{"formula": "Mo2As3P", "sg": "Cm", "case": "gap: HSE06", "xc": "r2SCAN, with independent particles", "layer thickness d (OD = 3, λ = 193 nm) [nm]": 35, "refractive index n of the film at 193 nm": 1.73, "k (film, λ = 193 nm)": 3.00}
{"formula": "titanium aluminum carbide 312 MAX phase", "xc": "fully quasi-harmonic phonons in HSE06 (with r2SCAN's k-mesh correction)", "α_V/3 (300 K, full QHA, HSE06) [10⁻⁶/K]": 6.2, "experiment": "linear thermal expansion coefficient = 9 10⁻⁶/K (312 MAX phase, polycrystal, dilatometry)"}
{"formula": "SrBiSb", "sg": "Cmcm, no. 63", "xc": "r2SCAN+rVV10", "E_p,mid/E_p,max of the three principal plasma energies": 0.90, "solar absorptance of a flat surface [%]": 39, "visible light transmission (VLT) at 10 nm film thickness [%]": 36, "−ε_1/ε_2 at 1064 nm": 0.63, "R(1064 nm) [%]": 73, "polarization-dependent reflectance difference (1064 nm) [points]": 32}
{"formula": "ScZrRu2", "sg": "Fm-3m, no. 225", "xc": "r2SCAN, from the optical spectrum", "plasma frequency of the Drude term [eV]": 5.91}
{"formula": "Mg3HgS4", "sg": "P-43m", "xc": "r2SCAN+rVV10", "a-axis lattice thermal conductivity at 300 K (r2SCAN, phonon BTE) [W/(m·K)]": 5.15, "κ_L along b at 300 K (r2SCAN, phonon BTE) [W/(m·K)]": 5.15, "lattice thermal conductivity along [001] at 300 K obtained by solving the BTE with r2SCAN force constants [W/(m·K)]": 5.15, "phonon mean free path at 50% cumulative lattice thermal conductivity at 300 K (BTE, r2SCAN) [nm]": 17.7, "r2SCAN-BTE orientationally averaged lattice thermal conductivity at 300 K in the isotopically pure limit [W/(m·K)]": 5.26, "Γ_4ph/Γ_total of heat-carrying phonons at 300 K (r2SCAN, BTE) [%]": 23.8}
{"formula": "Hf7N8", "sg": "P-1, no. 2", "case": "(212) surface plane", "xc": "r²SCAN", "electron work function [eV]": 2.2}
{"formula": "Li5MgIn2", "sg": "R-3m, no. 166", "case": "spin-orbit: if heavy", "xc": "phonons alone in r2SCAN, at 300 K", "ρ_ph(300 K) [μΩ·cm]": 11.26, "r2SCAN electron mean free path at 300 K, including any spin-orbit correction [nm]": 10.6}
{"formula": "Nb5InC2", "sg": "Immm, no. 71", "xc": "r²SCAN", "G-modulus [GPa]": 83, "tensile modulus [GPa]": 220}
{"formula": "SrMg2UN4", "sg": "Fmm2, no. 42", "case": "(110) surface plane", "xc": "r²SCAN", "surface energy σ [J m-2]": 1.3}
{"formula": "Tl3AsO4", "sg": "P63", "xc": "r2SCAN+rVV10", "a-axis lattice thermal conductivity at 300 K (r2SCAN, phonon BTE) [W/(m·K)]": 0.61, "κ_L along b at 300 K (r2SCAN, phonon BTE) [W/(m·K)]": 0.61, "lattice thermal conductivity along [001] at 300 K obtained by solving the BTE with r2SCAN force constants [W/(m·K)]": 1.30, "phonon mean free path at 50% cumulative lattice thermal conductivity at 300 K (BTE, r2SCAN) [nm]": 16.1, "r2SCAN-BTE orientationally averaged lattice thermal conductivity at 300 K in the isotopically pure limit [W/(m·K)]": 0.84, "Γ_4ph/Γ_total of heat-carrying phonons at 300 K (r2SCAN, BTE) [%]": 18.7}
{"formula": "marcasite-type ruthenium ditelluride", "xc": "r²SCAN", "G-modulus [GPa]": 76, "tensile modulus [GPa]": 186}
{"formula": "Ba4Mg", "sg": "I4/mmm, no. 139", "xc": "GGA-PBEsol", "compression modulus [GPa]": 10}